GaAlAsSb (No. 156), under uniaxial strain of +0.5% in the [1-100] direction | r2SCAN (remark: doubtful: the gap is so narrow that the bands may be crossed or inverted) | calculated Eg^dir: 0.049 eV